{"formula": "monoclinic K2CdP2O7", "sg": "C2/c", "xc": "r²SCAN+U, scaled to measurement", "Mn²⁺ emission energy (r2SCAN+U) [eV]": 2.17}